First-principles data

Compound, Symmetry, System, Functional, Curie temperature by the fit to orders [K]
Na₂Mn₃S₄, "I4̄2m, no. 121", transition: Curie, "r2SCAN fit to orders, Monte Carlo", 325